## TiCo2P2 (P-3m1), Fe substituting for Co, 8.33% Fe
r2SCAN results
cell parameter a: 3.595 angstrom
c-axis length: 5.729 angstrom
mean distance between the dopant and its 4 nearest neighbours: 2.150 angstrom
volume change per atom: 0.063 %

## Fe4IrCoSi2 (P-4m2)
PBEsol+DMFT results
largest long-lived d-shell local moment in the paramagnetic state: 2.488 μ_B
largest unscreened (instantaneous) d-shell local moment: 2.710 μ_B